CSe₂ (P4₂/mnm, No. 136), at 1.5 GPa
functional: LDA
remark: doubtful
mh* (harmonic average over directions): 0.580 m₀

SnMg₂Se₄ (Cmc2₁, No. 36)
functional: MACE-MPA-0 (machine-learned potential)
GH: 19.71 GPa
E_Hill: 50.08 GPa
Poisson's ratio (Voigt–Reuss–Hill average): 0.271
longitudinal wave speed cL in a polycrystal: 3.652 km/s
transverse acoustic velocity vT in polycrystalline form: 2.048 km/s
θD from the mean sound velocity: 234.0 K

Cu2Cr3TaS8 (R-3m)
functional: PBEsol+SOC
remark: not the ground state
mean density of states in a window of roughly ±0.4 eV centred on EF: 0.300 states/eV per atom
maximum local spin moment: 2.867 Bohr magnetons
maximum absolute local orbital moment: 0.022 Bohr magnetons

HfLaNO₂ (Pmma, No. 51), at 7.5 GPa
functional: MACE-MPA-0+D3(BJ) (machine-learned potential)
atomic volume: 13.4 Å3/atom

ordered Zr₀.₅Ti₀.₅Te₃ (P1̄, No. 2)
functional: HSE06+D3(BJ)
enthalpy of formation: -0.74 eV atom⁻¹

Pt₃Co₃MoTi (P4̄m2, No. 115)
functional: PBEsol
length of lattice vector a: 3.737 Å
unit-cell edge length c: 7.585 Å
crystallographic density Dx: 14.20 g cm⁻³
average nearest-neighbour interatomic distance: 2.615 Å
smallest first-neighbour distance of platinum: 2.601 Å
longest Pt–neighbour distance in the first coordination sphere: 2.725 Å

InAsSSe₂ (P3m1, No. 156)
functional: r2SCAN+rVV10
crystallographic density Dx: 5.398 g cm⁻³
average nearest-neighbour interatomic distance: 2.650 Å
length of lattice vector a: 3.823 Å
unit-cell edge length c: 9.230 Å
mean As-site bond distance (CN = 6): 2.690 Å

V₂SnHf₂Se₁₀ (P3̄m1, No. 164)
functional: LDA
atomic volume: 21.5 Å3/atom

Al₂In₄Sb₃As₃ (P4̄m2, No. 115), +2.4% biaxial strain in the (001) plane
functional: M08-HX
calculated Eg^dir: 2.475 eV
median energy of optical transitions: 6.140 eV

TaHf2SSe5 (Cm)
functional: MS-PBEl
remark: doubtful: it includes the strain energy of another functional's geometry
enthalpy of formation: -1.13 eV atom⁻¹

CoCa₃O (Pm3̄m, No. 221), spins up-up-down
functional: optPBE-vdW
calculated electronic band gap: 0.00 eV

MgGaF5 (C2/c), -1.2% biaxial strain in the (100) plane
functional: GW (G0W0@HSE06)
calculated Eg^dir: 10.68 eV

NiCa₂O₃F (P4/nmm, No. 129)
functional: PBEsol
lowest zone-centre optic mode frequency (negative when imaginary): 41.98 cm^-1

Mo6RhPd (Pm-3)
functional: rev-vdW-DF2
mean density of states in a window of roughly ±0.2 eV centred on EF: 1.178 states/eV per atom

AgTaI6 (C2/m), on the lattice of NaTaI6
functional: HSE06+D3
average nearest-neighbour interatomic distance: 2.784 Å
mean Ag-site bond distance (CN = 6): 3.159 Å

PdScAs₂ (P4/nmm, No. 129)
functional: PBEsol
mean density of states in a window of roughly ±0.2 eV centred on EF: 0.675 states/eV per atom
GH: 45.10 GPa
E_Hill: 118.5 GPa
single-crystal elastic constant C11: 160.2 GPa
single-crystal elastic constant C12: 85.51 GPa
single-crystal elastic constant C13: 76.86 GPa